Calculated properties

- PdNiAgIn2 (space group P3m1): GGA-PBEsol mean density of states in a window of roughly ±0.4 eV centred on EF 0.498 states/eV per atom
- trigonal GdH₃, neutral vacancy on the Gd sublattice, 24-atom cell: TM (remark: doubtful) mean density of states in a window of roughly ±0.4 eV centred on EF 0.100 states/eV per atom, DOS spin polarization near EF 8.69 %, total magnetization of the cell 6.468 Bohr magnetons, maximum site-projected spin moment 6.782 Bohr magnetons
- hexagonal Sr₂FeGa₃ (space group #194), Al-for-Fe substitution, 1 in 6: GGA-PBEsol (remark: not the ground state) mean density of states in a window of roughly ±0.4 eV centred on EF 0.655 states/eV per atom, DOS spin polarization near EF -32.51 %, total magnetization of the cell 9.38 Bohr magnetons, maximum site-projected spin moment 2.228 Bohr magnetons
- monoclinic Ti₄S₆TeSe (space group #8): DFT-LDA mean density of states in a window of roughly ±0.4 eV centred on EF 0.342 states/eV per atom
- NiAs-type PtSn (space group P63/mmc): HSE mean density of states in a window of roughly ±0.4 eV centred on EF 0.279 states/eV per atom
- monoclinic ZrCu₆Ga₆ (space group #12), neutral Cu antisite on the Ga site (site 3 of 3), 26-atom cell: SOGGA mean density of states in a window of roughly ±0.4 eV centred on EF 0.295 states/eV per atom
- tetragonal BaIr₂BAs (space group #107), Ge-for-As substitution, 1 in 5: r2SCAN+SOC mean density of states in a window of roughly ±0.4 eV centred on EF 0.365 states/eV per atom
- hexagonal Y₅Ir₃ (space group #193), Au-for-Ir substitution, 1 in 12: GGA-PBEsol mean density of states in a window of roughly ±0.4 eV centred on EF 0.732 states/eV per atom
- orthorhombic Ir₂Si (space group #62), Ru-for-Ir substitution (site 1 of 2), 1 in 16: MS0 mean density of states in a window of roughly ±0.4 eV centred on EF 0.439 states/eV per atom
- tetragonal VNi₁₂Sb₃ (space group #123): N12 mean density of states in a window of roughly ±0.4 eV centred on EF 0.849 states/eV per atom
- In5N4P (space group Cm), O substituting for N (site 4 of 4), 1 in 12: GGA-PBEsol mean density of states in a window of roughly ±0.4 eV centred on EF 0.117 states/eV per atom
- monoclinic Nb₂WS₅Se (space group #8): HSE06+D3(BJ) mean density of states in a window of roughly ±0.4 eV centred on EF 0.469 states/eV per atom